First-principles data

GaIn$_{3}$Te$_{3}$Se in Pm
functional: HSE06+D3
energy of mixing ΔE$_{mix}$ (reference states: In$_{3}$GaSe$_{4}$ and In$_{3}$GaTe$_{4}$, both in space group R3m): 18.25 meV/atom